Ag1 Mg1 Sn1 [I4/mmm], (1 1 0) surface plane, t_film = 6.8 Å / r2SCAN meta-GGA / work function 4.20 eV
As3 Ge1 Pd4 Sr2 [C222], La substituting for Sr, site fraction 1/6 / HSE06 hybrid DFT / electronic density of states near the Fermi level (within about 0.4 eV) 0.404 states/eV per atom
Ge3 Y5 [P63/mcm], neutral Y self-interstitial, Ge-rich case, periodic cell with 32 atoms / PET-OMAD-S (machine-learned potential) / formation enthalpy 4.63 eV
TiCoAl [Cmcm] / HSE06 hybrid DFT / electronic density of states near the Fermi level (within about 0.4 eV) 0.365 states/eV per atom
Ag1 Cr1 S4 Ti1 [P2], neutral vacant S site (next to 2 Ag, 1 Cr and 2 Ti), simulation box of 28 atoms / HSE06 hybrid DFT / calculated largest spacing between adjacent energy levels near the Fermi level 0.689 eV / calculated HOMO-LUMO gap 0.689 eV / net spin magnetization integrated over the cell 12 Bohr magnetons / largest local spin magnetic moment μ_spin 3.238 Bohr magnetons
Fe2AlSi [Pm-3m], neutral Fe vacancy, 32-atom cell / r2SCAN meta-GGA / mean outward displacement of first-shell atoms from the defect site 0.028 angstrom / greatest distance moved by any host atom 0.168 angstrom
Cu3PS4 (copper thiophosphate) [Pmn21], Si substituting for P, site fraction 1/8 / r2SCAN meta-GGA / cell parameter a 7.218 angstrom / b lattice parameter 6.295 angstrom / c-axis lattice parameter 6.048 angstrom / mean dopant–neighbour distance over the 4 closest atoms 2.139 angstrom / ΔV_atom/V_atom 0.218 %
pyrochlore gadolinium stannate, P substituting for O (next to 4 Gd), site fraction 1/28 / HSE06 hybrid DFT / calculated HOMO-LUMO gap 0.000 eV / net spin magnetization integrated over the cell 55 Bohr magnetons / largest local spin magnetic moment μ_spin 6.845 Bohr magnetons
rutile ruthenium dioxide, (1 0 0) surface plane, t_film = 11.2 Å / DFT (PBEsol) / surface energy 1.67 J m⁻²
N3 Si1 Ti4 [P63/mmc], Sn substituting for Si, 16.7% Sn doping / DFT (PBEsol) / electronic density of states near the Fermi level (within about 0.4 eV) 0.458 states/eV per atom
Ag2 Au1 In1 [I-4m2], Hg substituting for In, site fraction 1/8 / OFR2 (remark: doubtful: it includes the strain energy of another functional's geometry) / energy of substitution 0.37 eV
Ru1 V3 [Cmcm] / DFT-LDA / calculated electronic band gap 0.00 eV
Al2 Ru3 Ti1, (010) surface slab, roughly 13 Å in thickness, corresponding to a {110} face of the cubic parent / r2SCAN meta-GGA / electronic density of states near the Fermi level (within about 0.2 eV) 0.753 states/eV per atom
Co4 In1 Mn1 [F-43m], neutral vacant Mn site, 24-atom supercell, elemental reference states / DFT (PBEsol) / formation enthalpy 1.79 eV
sphalerite (zinc sulfide), Si substituting for S, site fraction 1/16 / SCAN / net spin magnetization integrated over the cell 2 Bohr magnetons / largest local spin magnetic moment μ_spin 0.365 Bohr magnetons
Al1 Cu1 Se1 Te1 [Cc], (0 1 0) surface plane, t_film = 16.3 Å / r²SCAN+rVV10 / ionization energy 5.30 eV
Ge1 Ti2 [P4/nmm] / TM / electronic density of states near the Fermi level (within about 0.2 eV) 0.894 states/eV per atom
CuAu-type NbIr, Ta substituting for Nb, site fraction 1/16 / AM05 / electronic density of states near the Fermi level (within about 0.4 eV) 0.833 states/eV per atom
Cu4SnSiS6 [Cm] / r2SCAN meta-GGA / G_H 31.57 GPa / Hill-averaged Young's modulus 83.52 GPa / alloy formation enthalpy from the Imm2 parent compounds Cu2SiS3 and Cu2SnS3 4.272 meV/atom / VRH Poisson's ratio 0.323 / aggregate compressional wave velocity V_P 5.243 km/s / v_t (polycrystal) 2.682 km/s
In6 N8 Si1 Zn1 [P-42m], Al substituting for Si, site fraction 1/4 / r2SCAN meta-GGA / energy of substitution 0.77 eV
Ge5 Si11 [Cm] / r2SCAN meta-GGA / cell parameter a 25.54 angstrom / b lattice parameter 3.898 angstrom / c-axis lattice parameter 6.735 angstrom
Al3 Ba2 H3 Ra1 Si3 [R3] / DFT (PBEsol) / strong optical absorption onset E_onset at 10 μm⁻¹ 1.286 eV / reflectance R at λ = 589 nm 50.42 % / 589 nm refractive index 4.792 / Im(ñ) at 589 nm 2.261 / 193 nm refractive index 1.136 / Im(ñ) at 193 nm 1.845
K2 N4 Ti1 W1 [I-4], neutral Cu in an interstitial position, 40-atom supercell, elemental reference states / PET-OMat-S (machine-learned potential) / formation enthalpy 1.56 eV
Au6CuIn2 [P42/mnm], (001) surface, 4.0 Å film / optB88-vdW / calculated electronic band gap 0.00 eV